Calculated properties

## monoclinic Mo1 S3 Ta1 Te1 (Pm), V(Ta)⁰ center (4-fold site), 24-atom simulation cell, with respect to the elemental phases
r2SCAN+D3(BJ) results
ΔEf: 3.73 eV

## tetragonal Ni1 Rh1 Zn2 (P4/mmm), Zn(Rh)⁰ center, 32-atom simulation cell, with respect to the elemental phases
OFR2 results
remark: doubtful: it includes the strain energy of another functional's geometry
ΔEf: 0.87 eV

## hexagonal calcium nitride chloride (Ca2NCl) (P63/mmc), V(Cl)⁰ center, 32-atom simulation cell, with respect to the elemental phases
DFT-r2SCAN results
ΔEf: 4.96 eV

## monoclinic Al1 Ga1 P1 Sb1 (P2/m), Ga(P)⁰ center, 32-atom simulation cell, with respect to the elemental phases
MACE-MPA-0 (machine-learned potential) results
ΔEf: 0.53 eV

## cubic Li1 Lu1 Ni1 Sn1 (F-43m), O(i)⁰ center, 32-atom simulation cell, with respect to the elemental phases
r2SCAN+rVV10 results
ΔEf: -2.28 eV

## tetragonal Ag1 Au1 Pd1 Y1 (I-4m2), V(Y)⁰ center, 32-atom simulation cell, with respect to the elemental phases
DFT-PBEsol results
ΔEf: 3.15 eV

## tetragonal Au2 Mo1 Ni1 (P4mm), Ni(Au)⁰ center (next to 8 Au and 4 Ni), 32-atom simulation cell, with respect to the elemental phases
DFT-HSE06 results
remark: doubtful: it includes the strain energy of another functional's geometry
ΔEf: 0.42 eV

## VW5N6 (P-6m2), neutral N vacancy (site 1 of 3), 48-atom cell, from the pure elements
MACE-MPA-0 (machine-learned potential) results
ΔEf: 1.33 eV

## hexagonal Cl2 H1 La1 (P63/mmc), V(La)⁰ center, 32-atom simulation cell, with respect to the elemental phases
optB88-vdW results
ΔEf: 8.73 eV

## monoclinic Ag2 Se3 Sn1 (Cm), Se(i)⁰ center, 36-atom simulation cell, with respect to the elemental phases
DFT (LDA) results
remark: doubtful: it includes the strain energy of another functional's geometry
ΔEf: 0.73 eV

## trigonal C2 Hf5 Ta1 (P3m1), H(i)⁰ center, 32-atom simulation cell, with respect to the elemental phases
SevenNet-l3i5 (machine-learned potential) results
ΔEf: -0.88 eV

## SrCaSi (F-43m), neutral Sr vacancy, 24-atom cell, from the pure elements
SOGGA results
ΔEf: 2.93 eV

## triclinic Al4 Mg5 Zn4 (P-1), Al(Zn)⁰ center, 26-atom simulation cell, with respect to the elemental phases
DFT (LDA) results
remark: doubtful: it includes the strain energy of another functional's geometry
ΔEf: 0.34 eV

## tetragonal Cu1 Ge2 Mn1 Y1 (I-4m2), V(Ge)⁰ center, 25-atom simulation cell, with respect to the elemental phases
MACE-MPA-0 (machine-learned potential) results
ΔEf: 1.80 eV

## trigonal Al3 Au1 Ca3 Ge2 (P31m), Ge(Al)⁰ center, 27-atom simulation cell, with respect to the elemental phases
DFT-r2SCAN results
ΔEf: 0.68 eV

## Sc10Ge3Te3 (P-62m), neutral Sc vacancy (next to 2 Ge, 10 Sc and 3 Te), 32-atom cell, from the pure elements
DFT-r2SCAN results
ΔEf: 1.59 eV